DFT results

amorphous-phase Ta$_{72}$C$_{18}$N$_{10}$, prepared by the melt-quenching technique | PBEsol (remark: a learned potential made the glass) | shortest distance from N to the nearest N: 2.53 Å | shortest distance from N to the nearest C: 2.51 Å | shortest distance from N to the nearest Ta: 1.95 Å | shortest distance from C to the nearest C: 2.59 Å | shortest distance from C to the nearest Ta: 2.02 Å | shortest distance from Ta to the nearest Ta: 2.55 Å
amorphous-phase Ti$_{45}$Si$_{30}$N$_{25}$, prepared by the melt-quenching technique | PBEsol (remark: a learned potential made the glass) | shortest distance from N to the nearest N: 2.40 Å | shortest distance from N to the nearest Si: 1.73 Å | shortest distance from N to the nearest Ti: 1.86 Å | shortest distance from Si to the nearest Si: 2.29 Å | shortest distance from Si to the nearest Ti: 2.36 Å | shortest distance from Ti to the nearest Ti: 2.59 Å